- SrMo6Te6 in P-6: DFT-r2SCAN elongation of the crystal's equilibrium form 3.99, flatness of the equilibrium crystal shape 1, weighted surface energy of the Wulff shape 0.31 J m⁻², formation energy at a particle size of 5 nm -0.469 eV atom⁻¹, equilibrium morphology sphericity 0.78